First-principles data

r2SCAN+rVV10 gives chlorine at the coincidence interface joining Rh(111) to a graphene bilayer (interfacial area of 0.81 nm² per solute, 13:16 surface-cell matching, rotated 13.9°, strains of -1.6% and -1.6% applied to the graphene) (remark: the same calculation in r2SCAN missed its lab check; an idealized interface, with no sites tried inside the graphene; the host has moments that may be an artifact) a per-solute change in Griffith work of fracture with the solute retained on the graphene surface (Rice-Wang theory, negative if embrittling) of 0.68 eV and a change in the work of separation per area (solute on the graphene fracture surface) of 0.13 J/m².
HSE06 on r2SCAN geometries predicts that an O atom (bonded to 3 In and 1 Zn; 2.83 Å from the defect) at an O vacancy holding one H (charge +1; as H on metal; the missing O was bonded to 2 In and 2 Zn; nearest metals Zn at 1.9 Å, In at 2.0 Å, In at 2.4 Å, Zn at 2.5 Å and Zn at 3.8 Å) in glassy InGaZnO₄ (remark: such values missed their lab check; a learned potential made the glass; the sign means little, as η is near 1) has a ¹⁷O quadrupole coupling constant (C_Q) of 3.11 MHz.
PBE0-D3(BJ)//ωB97X-D3(BJ) predicts that the gas-phase dissociative ionization e⁻ + MoCp2(OMe) → MoCp(OMe)⁺ + Cp + 2 e⁻ (remark: not checked against measurements) has a thermochemical threshold Eth(0 K) of 8.99 eV.
RPBE//rev-vdW-DF2 gives the reaction Mo(CO)6* → Mo(CO)5* + CO* on Si-terminated hexagonal MoSi2(10-11) an ETS relative to the gas-phase reactant of 1.60 eV.
DD-PBE0 predicts that interstitial O in a non-crystalline In-Ga-Zn mixed oxide (In:Ga:Zn = 2:1:3 by moles of metal) (at a site where it rests at charge 0 as a peroxide ion, with O bonded to Zn at 1.99 Å, Zn at 2.01 Å, Zn at 2.41 Å, and O bonded to Zn at 2.05 Å, Zn at 2.18 Å, In at 2.27 Å) (remark: a learned potential made the glass; not checked against measurements, and a related check on crystals missed; one site in one model; includes a lasting rearrangement of the glass) has a (-2/0) thermodynamic transition level below the conduction band edge of 0.87 eV and a (-2/0) thermodynamic transition level above the valence band edge of 2.02 eV.
r2SCAN + defect scattering theory predicts that Pd on Ta's site in Ta [Im-3m] has a residual resistivity increase per at.% of defects, dilute limit of 3.04 μΩ cm per at.%.
r2SCAN+rVV10 gives a surface Ru atom (bonded to 6 Al and 4 Ru, and to Ti of the adsorbate; 0.1 Å below the adsorbate-free surface's top heavy atom) beside intact adsorbed Ti(OMe)4 on pristine RuAl(110) (surface coverage 1.00 nm⁻²) a d_min(Ru–Al) of 2.54 angstrom, a max. Ru-Al bond distance of 2.66 angstrom, a shortest Ru–Ru bond length of 2.79 angstrom, a longest Ru–Ru bond length of 3.10 angstrom and a Ru(surface)-Ti(adsorbate) bond distance of 2.37 angstrom.
CCSD(T)//PBE0-D3(BJ) gives the gas-phase reaction ZrCp2Me2 + NH3 → ZrCpMe2(NH2) + CpH (remark: not checked against measurements) a ΔH_rxn at 298 K of 114.4 kJ mol⁻¹.
ωB97X-D3(BJ) gives gaseous YCl3(SMe2)⁺ (doublet, cation of: trichloro(dimethyl sulfide)yttrium) a maximum Hirshfeld atomic spin population for Cl of 0.25 and a Hirshfeld spin population on the dimethyl sulfide ligand of 0.73.
transition-state theory on rev-vdW-DF2//r2SCAN+rVV10 predicts that the reaction N-H* + HfCl4 → N-HfCl3* + HCl on θ-TaN(0001), with a full layer of NH in the places of the next N (cell footprint 0.89 nm², gas pressure set to 10 Pa) (remark: this method missed its lab check on sticking probabilities; its electronic state is in doubt) has a log10 of net reaction events per site per second at 150 °C, disregarding competing reactions of 4.2, a log10 of net reaction events per site per second at 250 °C, disregarding competing reactions of 4.1, a log10 of net reaction events per site per second at 350 °C, disregarding competing reactions of 4.1 and a log10 of net reaction events per site per second at 450 °C, disregarding competing reactions of 4.0.
B2GP-PLYP-D3(BJ)//ωB97X-D3(BJ) gives the gas-phase dissociative ionization e⁻ + InMe2(iBu) → InMe2⁺ + iBu + 2 e⁻ (remark: not checked against measurements) a thermochemical threshold Eth(0 K) of 8.34 eV.
HSE06//r2SCAN+rVV10 predicts that the initially clean, siloxane-terminated α-quartz SiO₂(0001) surface after adsorption of 2.8 HCl molecules per nm² (cell area 1.44 nm²) (remark: a rebuilt layer, which a real surface needn't reach) has a HOMO level of the slab's upper half relative to vacuum of -9.20 eV and a conduction band minimum of the slab's upper half relative to vacuum of -1.36 eV.
r2SCAN+rVV10 predicts that wurtzite Al₀.₇₅Sc₀.₂₅N with Zn on 4.17% of the cation sites and O on 4.17% of the anion sites (σ = 0, single SQS configuration, Al₃₄Sc₁₂Zn₂N₄₆O₂) has a static relative permittivity εr normal to c at constant strain of 9.17 and an ε33^S (static) of 12.08.
r2SCAN+rVV10 gives atomic O adsorbed on diamond(100)-(2×1), with one H on each dimer atom (coverage 0.99 per nm², reacted: OH (with H from the surface, on C)) a nonlocal dispersion component of E_ads of -0.10 eV.
ωB97M-V//r2SCAN+rVV10 gives the reaction N-H* + Mo(MeCp)(CO)2(NO) → N-Mo(CO)2(NO)* + MeCpH (Mo(MeCp)(CO)2(NO) = dicarbonyl(methylcyclopentadienyl)(nitrosyl)molybdenum) on NH₂/NH₃-terminated AlN(0001), with NH₂ on 3/4 and NH₃ on 1/4 of the topmost Al atoms (supercell area of 1.00 nm²) (remark: not checked against measurements; the gaseous product is hardly bound there; the polar slab has an unscreened field) a reaction energy to the adsorbed products, relative to the separated reactants of 2.08 eV.
harmonic transition-state theory on RPBE//rev-vdW-DF2 gives *MoI₂ → *MoI + *I over Mo(110) (remark: a bond is so stretched that an adsorbate may be little more than its pieces) a log10(kf/s⁻¹) at 200 °C of 7.9, a log10(kf/s⁻¹) at 300 °C of 8.6 and a log10(kf/s⁻¹) at 400 °C of 9.1.
r2SCAN-D4//ωB97X-D3(BJ) predicts that the addition reaction OsO₄ + BH₃ → OsH(O)₃(BH₂O) in the gas phase (remark: not checked against measurements) has a ΔrH(298 K) of -70.8 kJ mol⁻¹.
a collision-limit estimate on PBE0-D3(BJ) with Lindemann falloff gives the gas-phase reaction CH3CH2CH2CH2CH3 → CH3CH2CH2CH2 + CH3 (remark: not checked against measurements) a log10(k_max / s⁻¹) at 300 °C in 100 Pa N₂, with k_max an upper bound on the rate constant of -13.4.
LC-ωPBE-D3(BJ)/SMD//B3LYP-D4 gives Si-Si bond cleavage in SiH(SiH₃)(OH)-SiH₃ (a cluster model of silicon) by HF in aqueous solution (extra explicit waters: 3, etchant: 1 M, mechanism: associative) (remark: this method missed its lab check; in ωB97M-V/SMD it lies below a neighboring minimum, so is no barrier from that side) a Gibbs free energy of the first transition state (Si-F bond formation and 2 H transfers) relative to the separated reactants at 25 °C of 57.0 kJ mol⁻¹.
HSE06 (partly with r2SCAN force constants) + T-matrix and Boltzmann transport gives a substitutional Gd atom in diamond cubic Si [Fd3̄m] (off-centre Gd configuration, q = +1, n_def = 1 × 10^20 cm^-3, phonon–electron scattering omitted) (remark: the same calculation in r2SCAN missed its lab check on dopants that give free carriers; from a small supercell, whose images affect the defect strongly) a lattice thermal conductivity κL at room temperature in the mass-only approximation for defect scattering of 68.4 W/m·K and a phonon thermal conductivity at room temperature with defect-induced force-constant changes but no mass difference of 73.1 W/m·K.
r²SCAN predicts that substitutional Nb on the Sc site at a superlattice intrinsic stacking fault on the (111) plane in Al3 Sc1 [Pm3̄m] (rigid-body shift (1/3)[1̄1̄2]) (remark: not checked against measurements; the reference site may not be converged) has an E_seg at the site nearest the fault plane, negative for binding of 0.048 eV, a minimum segregation energy among sites near the fault, negative if attractive of -0.046 eV and a change in fault energy per 1% of sites, estimated for a dilute random solid solution of 1.9 mJ/m².
ωB97M-V//r2SCAN+rVV10 gives the etch step *Hf + *OH + HI(g) → *Hf-I + H2O(g) (HI turning OH into H2O) on aminated monoclinic HfO₂(001) with bridging NH₂ and OH densities of 3.8 and 3.8 nm⁻² (cell area 1.06 nm²) (remark: not checked against measurements; other bonds change too; the surface is metastable, as it has a lower form) a reverse activation energy from the adsorbed products of 1.53 eV and a maximum energy climb along the path through desorption, from any state to a later one of 2.44 eV.
r²SCAN gives WSi2 [I4/mmm] (C11b structure, in tension along [110], other stresses relaxed) (remark: past the first instability in r2SCAN) a transverse strain along [001] at 12.5% tensile strain of -1.1 %, a transverse strain along [001] at 15% tensile strain of -1.2 %, a transverse strain along [001] at 17.5% tensile strain of -1.2 %, a transverse strain along [001] at 20% tensile strain of -1.3 %, a transverse strain along [001] at 22.5% tensile strain of -1.3 % and a transverse strain along [001] at 25% tensile strain of -1.3 %.
ωB97M-V/C-PCM//B3LYP-D4 predicts that the aqueous cleavage of the Ti-N bond of Ti(OH)3-NHTi(OH)3 (a cluster model of the oxidised surface of a nitride of Ti) by oxalic acid (3 added explicit waters, c(etchant) = 1 mol/L, via initial addition of the new group to the metal) (remark: this method missed its lab check; rough, as its top isn't a saddle; the metal has fewer neighbors than in many solids, so may react far more easily than its film; the metal may hold too few waters; ωB97M-V's barriers on metals are below measured ones; forms with a further bridge, which can be much lower, were left out) has a ΔG‡ at 25 °C (maximum rise in G from the reactants or any prior minimum) of 83.3 kJ mol⁻¹ and a decadic logarithm of the Eyring–Polanyi rate per bond in s⁻¹ at 25 °C with etchant at 1 mol dm⁻³ of -1.8.